Task: estimate the r²SCAN+rVV10 result for rhombohedral KAmPo2 [#166].
Answer: 6p-projected electron count per Po site in the occupied bands 4.5 and occupied Po 6p band center relative to the Fermi level -1.61 eV

Task: estimate the r²SCAN+rVV10 result for rhombohedral PaNI [#166].
Answer: 6d-projected electron count per Pa site in the occupied bands 2.0, centre of gravity of the occupied Pa 6d states with respect to the top of the valence band -4.17 eV, 5f-projected electron count per Pa site in the occupied bands 1.6, centre of gravity of the occupied Pa 5f states with respect to the top of the valence band -1.88 eV, 2p-projected electron count per N site in the occupied bands 3.7 and centre of gravity of the occupied N 2p states with respect to the top of the valence band -3.98 eV

Task: estimate the r²SCAN+rVV10 result for orthorhombic MnNbTe5 [#63].
Answer: mean atoms-in-molecules (AIM) basin volume for Mn 12.3 Å3, mean atoms-in-molecules (AIM) basin volume for Nb 14.8 Å3 and mean atoms-in-molecules (AIM) basin volume for Te 33.6 Å3

Task: estimate the r2SCAN result for tetragonal MnFeSi4 [#123].
Answer: magnetic moment 0.15 μ_B/atom

Q: What does r²SCAN+U give for monoclinic NiSb(PO4)2 [#11]?
A: The V/N is 12.0 Å³ per atom.

Task: estimate the r2SCAN result for La3AgAu [Cmcm].
Answer: principal component of the electric field gradient at the silver site -2.76 ×10²¹ V/m² and silver electric field gradient (EFG) asymmetry parameter 0.05

Q: What does r²SCAN+rVV10 give for Sn4SbAsTe2 [P2/m]?
A: The λ at the reflectance dip is 560 nm and the reflectivity at the dip is 70 %.

Task: estimate the r²SCAN+rVV10 result for orthorhombic Sb(SH)S [#62].
Answer: E_above_hull 0.0 meV per atom, cohesive energy of the solid 3.10 eV/atom, mass per unit volume 3.84 g/cm3 and formation energy with SOC -0.272 eV/atom

Q: What does r²SCAN+rVV10 give for tetragonal V2Te [#129]?
A: The Fermi-level density of states is 0.55 per eV per atom.

Q: What does r2SCAN give for orthorhombic Zn3Ga2Al3 [#71]?
A: The interband imaginary permittivity ε″ at 0.5 eV is 176, the interband imaginary permittivity ε″ at 0.75 eV is 62, the interband imaginary permittivity ε″ at 1 eV is 26, the interband imaginary permittivity ε″ at 1.25 eV is 20, the interband imaginary permittivity ε″ at 1.5 eV is 29 and the interband imaginary permittivity ε″ at 2 eV is 34.

Task: estimate the r2SCAN result for orthorhombic SrAgGaAl2 [#44].
Answer: principal component of the electric field gradient at the strontium site 1.83 ×10²¹ V/m², strontium electric field gradient (EFG) asymmetry parameter 0.02, magnitude of e²qQ/h at the Sr site 13.5 MHz, highest ν_NQR(Sr) 2.25 MHz, principal component of the electric field gradient at the silver site -2.13 ×10²¹ V/m² and silver electric field gradient (EFG) asymmetry parameter 0.96

Task: estimate the r²SCAN+rVV10 result for monoclinic Ba3Bi2Sb4 [#12].
Answer: interband imaginary permittivity ε″ at 0.5 eV 22, interband imaginary permittivity ε″ at 0.75 eV 36, interband imaginary permittivity ε″ at 1 eV 34, interband imaginary permittivity ε″ at 1.25 eV 24, interband imaginary permittivity ε″ at 1.5 eV 17 and interband imaginary permittivity ε″ at 2 eV 13

Task: estimate the r2SCAN result for LiGdCl4 [I41/a].
Answer: single-crystal elastic constant C11 66.0 GPa, single-crystal elastic constant C12 25.9 GPa, single-crystal elastic constant C13 29.5 GPa, single-crystal elastic constant C33 80.4 GPa, single-crystal elastic constant C44 14.2 GPa and single-crystal elastic constant C66 5.7 GPa

Q: What does r2SCAN give for tetragonal LaY2Ag3 [#123]?
A: The V/N is 25.1 Å³ per atom.

Q: What does r2SCAN give for orthorhombic Ca3Au2Ge [#65]?
A: The computed bandgap is 0.00 eV.

Task: estimate the r2SCAN result for tetragonal Hf2Pd9In [#123].
Answer: heat of formation -0.78 eV/atom